compound & space group & functional & remark & alloy formation enthalpy from the Cmmm parent compounds TiAl₂ and NbAl₂ [meV/atom] \\
\hline
monoclinic Ti₃NbAl₈ & Cm & MS-PBEl & doubtful: it includes the strain energy of another functional's geometry & -5.815 \\